DFT (HSE06) gives CoF3 [C2/c] a band gap of the HSE06 run from which G0W0 starts of 4.09 eV.

DFT (HSE06) gives tetragonal perovskite potassium chromium trifluoride (start: HSE06) a band gap of the HSE06 run from which G0W0 starts of 3.43 eV.

DFT (HSE06) predicts that 2H-cesium nickel fluoride has a band gap of the HSE06 run from which G0W0 starts of 6.21 eV.

DFT (HSE06) predicts that CrO(OH) (chromium oxyhydroxide) [Pmn21, No. 31] has a band gap of the HSE06 run from which G0W0 starts of 4.37 eV.